DFT results

We ran DFT (r2SCAN) on Ti₃Ag₂Al in P4/mmm, No. 123 and found that its compression modulus is 121 GPa. When Fr₃RbAg₄ in Pmmm, No. 47 is calculated with DFT (PBEsol), the compression modulus is 10 GPa. When YAsS in Pnma, No. 62 is calculated with DFT (r2SCAN), the compression modulus is 87 GPa. We ran DFT (PBEsol) on Pt₂Tl₃ in P-3m1, No. 164 and found that its compression modulus is 98 GPa. When ZrPd₃Ge₂Si₂ in Pm, No. 6 (in the unit cell of ZrCo₃Ge₂Si₂) is calculated with DFT (r2SCAN), the compression modulus is 250 GPa. We ran PET-MAD-S 1.6 (machine-learned potential) on Y5Sn3N8 in R-3m and found that its compression modulus is 125 GPa. When Zr₄Si₄Te₂SeS in Aem2, No. 39 is calculated with MACE-MPA-0 (machine-learned potential) (remark: doubtful: it relaxed to a cell whose proportions differ from the given one's by over 8%), the compression modulus is 70 GPa. When Co₄PdCu in P-6, No. 174 is calculated with DFT (LDA), the compression modulus is 243 GPa. When Cs₂TeCl₄Br₂ in I4/mmm, No. 139 is calculated with PET-OMAD-S (machine-learned potential), the compression modulus is 10 GPa. We ran DFT (PBEsol) on LiYbAg₂P₂ in P-3m1, No. 164 and found that its compression modulus is 82 GPa. When Nb₂SiC in P6₃/mmc, No. 194 is calculated with SevenNet-l3i5 (machine-learned potential), the compression modulus is 176 GPa. When Sn₂ZnO₂Cl₂ in C2/m, No. 12 is calculated with SevenNet-l3i5 (machine-learned potential), the compression modulus is 20 GPa.